Computed values

Formula & Space group & System & Functional & Remark & Result \\
\hline
hexagonal La$_{2}$O$_{3}$ & P$\bar{3}$m1 & $\mathrm{Ge_{La}}$-$\mathrm{Va_{O}}$ complex, in its lowest form at each charge & HSE06 & its two charges lie on unlike sites or axes; not checked against measurements & (3+/+) thermodynamic transition level above the valence band edge 2.85 eV \\
the aqueous cleavage of the Si-H bond of SiH2F-H by water & - & 3 further explicit waters, in pure water, associative path & r2SCAN-D4/SMD//B3LYP-D4 & this method missed its lab check & reactant-complex free energy at 25 °C, referenced to the free reactants 20.8 kJ mol⁻¹; ΔG for forming the first intermediate, an adduct, from the separate reactants at 25 °C 16.9 kJ mol⁻¹; relative free energy at 25 °C of the adduct formed as the second intermediate, with the sum of the isolated reactants set to zero 51.7 kJ mol⁻¹; Gibbs energy of the third transition state relative to the separated reactants (Si-H breaks and H transfer, 25 °C) 51.1 kJ/mol; ΔG(separated reactants → product complex) at 25 °C -75.7 kJ mol⁻¹ \\
alpha-quartz SiO$_{2}$ & P3$_{2}$21 & $\mathrm{Fe_{Si}}$, charge -2, spin 2, about C2 symmetry, nucleus: O with 2 Si at 1.60 to 1.61 Å, 3.54 Å from the atom with the most spin, mean of 2 alike & r2SCAN on HSE06 geometries & - & ¹⁷O C$_{Q}$ -5.49 MHz; net spin within the atom's Voronoi cell 0.001 electrons \\
non-crystalline In–Ga–Zn oxide with [In]:[Ga]:[Zn] = 2:1:2 & - & H atom (of a hydroxyl; nearest O at 0.983 and 1.79 Å; its O has Zn at 1.97 Å (which has 5 O), In at 2.25 Å (6 O)) at interstitial H (charge +1; as a hydroxyl; nearest metals Ga at 2.3 Å, Zn at 2.5 Å, In at 2.5 Å, Ga at 2.6 Å and Zn at 2.9 Å) & HSE06 on r2SCAN geometries & such values missed their lab check, which had only other elements; a learned potential made the glass & ²H quadrupole coupling C_Q (eQV_zz/h) 0.237 MHz; EFG asymmetry parameter η 0.07 \\
interstitial H in amorphous In-Ga-Zn oxide (In:Ga:Zn = 1:1:4) & - & mean over samples & HSE06 + transition-state theory with r2SCAN prefactors & a learned potential made the glass; the activation energy is too high, to judge by measurements & trap-limited defect diffusivity at 100 °C as log10(D in cm²/s), E$_{F}$ at the CBM, trapping in charge state -1 -17.0; trap-limited defect diffusivity at 200 °C as log10(D in cm²/s), E$_{F}$ at the CBM, trapping in charge state -1 -13.6; trap-limited defect diffusivity at 300 °C as log10(D in cm²/s), E$_{F}$ at the CBM, trapping in charge state -1 -11.4; trap-limited defect diffusivity at 400 °C as log10(D in cm²/s), E$_{F}$ at the CBM, trapping in charge state -1 -9.9 \\
non-crystalline In–Ga–Zn oxide with [In]:[Ga]:[Zn] = 1:1:2 & - & O atom (bonded to 2 In and 2 Zn; 3.60 Å from the defect) at interstitial H (charge -1; as a hydroxyl; nearest metals Zn at 2.3 Å, Zn at 2.4 Å, In at 2.5 Å, Ga at 2.6 Å and Ga at 2.8 Å) & HSE06 on r2SCAN geometries & such values missed their lab check; a learned potential made the glass; it may ionize in a larger cell; metals trap two of the electrons, and in HSE06 such forms are almost never as stable as charge +1 & electric quadrupole coupling constant C_Q of the O-17 nucleus -2.19 MHz \\
second transition state in the aqueous oxidation of the Si-Si bond of SiH2(OH)-Si(GeH3)3 (a cluster model of SiGe) by H2O2 & - & 3 further explicit waters, etchant at 1 mol/L, multistep oxidation; at this point: 2 H transfers & B3LYP-D4/C-PCM & - & Si–Si_LG distance (LG: leaving group) 2.387 Å; magnitude of the imaginary frequency ν‡ 464 cm-1 \\
reaction of Ga(CH$_{3}$)$_{3}$ with CH$_{3}$OH to form Ga(CH$_{3}$O)(CH$_{3}$)$_{2}$ and CH$_{4}$ in the gas phase & - & - & transition-state theory with Eckart tunneling on ωB97M-V//ωB97X-D3(BJ) & this method missed its lab check on rates & log10 P$_{rxn}$ (per collision, T = 100 °C, high-pressure limit) -9.3; log10 P$_{rxn}$ (per collision, T = 200 °C, high-pressure limit) -8.5; log10 P$_{rxn}$ (per collision, T = 300 °C, high-pressure limit) -7.8; log10 P$_{rxn}$ (per collision, T = 400 °C, high-pressure limit) -7.3 \\
gaseous SnCl3(NiPr2) & - & name: trichloro(diisopropylamido)tin & ωB97X-D3(BJ) & - & zero point energy (ZPE) 5.450 eV \\
an extra Ru atom in amorphous Si4O5N2 & - & mean over cells' lowest sites & PBEsol on r2SCAN geometries & not checked against measurements; a learned potential made the glass; this method may prefer other sites & (2+/+) thermodynamic transition level above the valence band edge 0.35 eV \\
gaseous TiF2(OH) & - & name: difluoro(hydroxo)titanium & binary-encounter-Bethe (BEB) theory on Hartree-Fock orbitals with an ωB97M-V threshold & not checked against measurements; Hartree-Fock's electronic state may differ from DFT's & total electron-impact ionization cross section Q$_{ion}$(10 eV) 0.0328 Å²; total electron-impact ionization cross section Q$_{ion}$(12 eV) 0.109 Å²; total electron-impact ionization cross section Q$_{ion}$(15 eV) 0.271 Å²; total electron-impact ionization cross section Q$_{ion}$(20 eV) 1.18 Å²; total electron-impact ionization cross section Q$_{ion}$(30 eV) 3.20 Å²; total electron-impact ionization cross section Q$_{ion}$(50 eV) 5.27 Å² \\
near-interfacial V_O in an amorphous Al$_{2}$O$_{3}$/InGaZn$_{4}$O$_{7}$ bilayer, both layers amorphous & - & 0.7 Å into the amorphous Al2O3 from interface 1, total charge +1, reaction: H in the O vacancy → the vacancy + H on a nearby anion & HISS + transition-state theory with a kT/h prefactor & one path at one site in one model; not checked against measurements & log10 k$_{f}$ (k$_{f}$ in s⁻¹, ZPE-corrected) at 125 °C -11.9; log10 k$_{f}$ (k$_{f}$ in s⁻¹, ZPE-corrected) at 400 °C -1.5 \\